Sc2Zr3 in R-3m
functional: r2SCAN
first-neighbor distance r(Zr–Zr): 3.16 Å
first-neighbor distance r(Sc–Sc): 3.22 Å

La3NiGa3 in C2/m
functional: r2SCAN
Ni–Ga nearest-neighbor distance: 2.48 Å
first-neighbor distance r(Ga–Ga): 2.59 Å
La–Ga nearest-neighbor distance: 3.09 Å

Ti4Co7Si6 in Im-3m, no. 229
functional: r2SCAN
Co–Si nearest-neighbor distance: 2.30 Å
Ti–Co nearest-neighbor distance: 2.63 Å

Pt2Cu3Zn4 in C2/m, no. 12
functional: r2SCAN
Cu–Zn nearest-neighbor distance: 2.57 Å
Pt–Zn nearest-neighbor distance: 2.61 Å

Li3Cr2TiS6 in C2/m
functional: r2SCAN
Cr–S nearest-neighbor distance: 2.42 Å
Ti–S nearest-neighbor distance: 2.48 Å
Li–S nearest-neighbor distance: 2.56 Å

Na2PdIn2O6 in C2/m, no. 12
functional: r2SCAN
Pd–O nearest-neighbor distance: 2.01 Å
In–O nearest-neighbor distance: 2.17 Å
Na–O nearest-neighbor distance: 2.37 Å

Y2Pd5Ag in I4/mmm, no. 139
functional: r2SCAN
Pd–Ag nearest-neighbor distance: 2.89 Å
first-neighbor distance r(Pd–Pd): 2.89 Å
Y–Pd nearest-neighbor distance: 2.89 Å

PdPt5P in P4/mmm, no. 123
functional: r2SCAN
Pt–P nearest-neighbor distance: 2.42 Å
Pd–Pt nearest-neighbor distance: 2.76 Å

Y2MnSi in Amm2
functional: r2SCAN
Mn–Si nearest-neighbor distance: 2.55 Å
Y–Si nearest-neighbor distance: 3.02 Å
Y–Mn nearest-neighbor distance: 3.03 Å

Cs3Ba2NpSe6 in C2/m, no. 12
functional: r2SCAN+rVV10
Np–Se nearest-neighbor distance: 2.79 Å
Ba–Se nearest-neighbor distance: 3.26 Å
Cs–Se nearest-neighbor distance: 3.54 Å

C14H10N2OS in Pc, no. 7
functional: r2SCAN+rVV10
H–O nearest-neighbor distance: 1.02 Å
C–H nearest-neighbor distance: 1.08 Å
C–N nearest-neighbor distance: 1.30 Å
C–O nearest-neighbor distance: 1.33 Å
first-neighbor distance r(C–C): 1.38 Å
C–S nearest-neighbor distance: 1.73 Å

Sc5AgGa2 in I4/mcm, no. 140
functional: r2SCAN
first-neighbor distance r(Ga–Ga): 2.54 Å
Sc–Ga nearest-neighbor distance: 2.80 Å
Sc–Ag nearest-neighbor distance: 2.99 Å

K2CdF4 in Pbam
functional: r2SCAN
Cd–F nearest-neighbor distance: 2.18 Å
K–F nearest-neighbor distance: 2.60 Å

PbBiO2(NO3) in Cm
functional: r2SCAN+rVV10
N–O nearest-neighbor distance: 1.25 Å
Bi–O nearest-neighbor distance: 2.23 Å
Pb–O nearest-neighbor distance: 2.40 Å

Y3In11 in Immm, no. 71
functional: r2SCAN
first-neighbor distance r(In–In): 2.87 Å
Y–In nearest-neighbor distance: 3.28 Å

CuMgPdF6 in P42nm, no. 102
functional: r2SCAN
Cu–F nearest-neighbor distance: 1.93 Å
Mg–F nearest-neighbor distance: 1.96 Å
Pd–F nearest-neighbor distance: 2.11 Å

NbV2Ir in Ama2
functional: r2SCAN
Nb–V nearest-neighbor distance: 2.44 Å
first-neighbor distance r(V–V): 2.45 Å
V–Ir nearest-neighbor distance: 2.69 Å

C4H7GaO8 in Ibam, no. 72
functional: r2SCAN+rVV10
H–O nearest-neighbor distance: 0.97 Å
H–C nearest-neighbor distance: 1.10 Å
C–O nearest-neighbor distance: 1.24 Å
Ga–O nearest-neighbor distance: 1.91 Å

Mg2RhAu5 in Pbam, no. 55
functional: r2SCAN
Mg–Au nearest-neighbor distance: 2.78 Å
Mg–Rh nearest-neighbor distance: 2.78 Å
first-neighbor distance r(Au–Au): 2.84 Å

Sc4Hf2Sn3C3 in C2/c, no. 15
functional: r2SCAN
Hf–C nearest-neighbor distance: 2.23 Å
Sc–C nearest-neighbor distance: 2.31 Å
Sc–Sn nearest-neighbor distance: 3.11 Å

Hf3Ni5 in Cmcm, no. 63
functional: r2SCAN
first-neighbor distance r(Ni–Ni): 2.37 Å
Hf–Ni nearest-neighbor distance: 2.51 Å

Ti4Ni2Ga5 in P2/m, no. 10
functional: r2SCAN
first-neighbor distance r(Ni–Ni): 2.46 Å
Ni–Ga nearest-neighbor distance: 2.49 Å
Ti–Ni nearest-neighbor distance: 2.52 Å
first-neighbor distance r(Ga–Ga): 2.60 Å

Np4Ru7Ge6 in Im-3m, no. 229
functional: r2SCAN
Ru–Ge nearest-neighbor distance: 2.59 Å
Np–Ru nearest-neighbor distance: 2.94 Å

Sc6Bi3Sb2Te in C2/m, no. 12
functional: r2SCAN+rVV10
Sc–Sb nearest-neighbor distance: 2.92 Å
Sc–Bi nearest-neighbor distance: 2.94 Å
Sc–Te nearest-neighbor distance: 2.98 Å

V5Al2 in C2/m, no. 12
functional: r2SCAN
first-neighbor distance r(V–V): 2.48 Å
V–Al nearest-neighbor distance: 2.69 Å

ScInGe in Cmcm, no. 63
functional: r2SCAN
Sc–Ge nearest-neighbor distance: 2.79 Å
first-neighbor distance r(In–In): 2.87 Å

Rh2PtZn in C2/m
functional: r2SCAN
Rh–Zn nearest-neighbor distance: 2.67 Å
Rh–Pt nearest-neighbor distance: 2.69 Å

Tm3Ir4Ge13 in Pm-3n, no. 223
functional: r2SCAN
Ir–Ge nearest-neighbor distance: 2.48 Å
first-neighbor distance r(Ge–Ge): 2.57 Å
Tm–Ge nearest-neighbor distance: 3.10 Å

Na3Np2PuS6 in C2/m, no. 12
functional: r2SCAN
Np–S nearest-neighbor distance: 2.81 Å
Pu–S nearest-neighbor distance: 2.81 Å
Na–S nearest-neighbor distance: 2.95 Å

CaY5Mg6 in Immm, no. 71
functional: r2SCAN
Y–Mg nearest-neighbor distance: 3.29 Å
Ca–Mg nearest-neighbor distance: 3.35 Å

TiRh2Pt5 in Pbam, no. 55
functional: r2SCAN
Ti–Pt nearest-neighbor distance: 2.69 Å
first-neighbor distance r(Pt–Pt): 2.71 Å
Rh–Pt nearest-neighbor distance: 2.71 Å
Ti–Rh nearest-neighbor distance: 2.71 Å

Y3RuRh2 in Cmmm, no. 65
functional: r2SCAN
Y–Ru nearest-neighbor distance: 2.93 Å
Y–Rh nearest-neighbor distance: 2.94 Å